Q: What does rev-vdW-DF2 give for SiMeCl3 adsorbed on bare RuAl(110) (molecularly adsorbed at 1.00 per nm²) (remark: the same calculation in r2SCAN+rVV10 missed its lab check; at best metastable, as a reacted form is lower in r2SCAN+rVV10)?
A: The adsorption energy, negative when adsorption is favourable is -0.81 eV.

Task: estimate the ωB97M-V//r2SCAN+rVV10 result for H2S adsorbed on hydroxylated hexagonal La2O3(0001), with 10.0 OH per nm² (coverage 0.83 per nm², intact) (remark: not checked against measurements; one of several forms of this termination; the surface is metastable, as it has a lower form; at best metastable, as a reacted form is lower in r2SCAN+rVV10).
Answer: adsorption energy, negative when adsorption is favourable -0.43 eV

Task: estimate the HSE06-D3//r2SCAN+rVV10 result for RuO4 adsorbate on a substrate-free WSe2 monolayer (molecularly adsorbed at 0.66 per nm²) (remark: not checked against measurements; the gap nearly closes, so it's sensitive to the cell and method).
Answer: adsorption energy, negative when adsorption is favourable -0.62 eV

Task: estimate the HSE06-D3//r2SCAN+rVV10 result for adsorbed MoO2Cl2 on an isolated S-deficient MoS2 monolayer, one out of every 16 upper-face S atoms being absent (molecularly adsorbed at 0.72 per nm²) (remark: not checked against measurements; at best metastable, as a reacted form is lower in r2SCAN+rVV10).
Answer: adsorption energy, negative when adsorption is favourable -0.80 eV